Calculated properties

crystal & symmetry & system & theory & remark & result \\
\hline
VSb2S6 & R3 & - & rev-vdW-DF2 & - & density of states N(E) averaged over approximately E_F ± 0.2 eV 0.388 states/eV per atom \\
BaCd2 & Imma & - & HISS & - & density of states N(E) averaged over approximately E_F ± 0.4 eV 0.670 states/eV per atom \\
AuCuFe2O4 & P-6m2 & -2.4% equibiaxial strain in (0001) & PET-OMat-S (machine-learned potential) & - & cell volume per atom 11.8 Å³ per atom \\
C8H32N4O16P4 & I-4 & at a pressure of 2 GPa & PBEsol+D3 & doubtful & harmonic average of the effective mass of holes over crystal directions 6.707 m_0 \\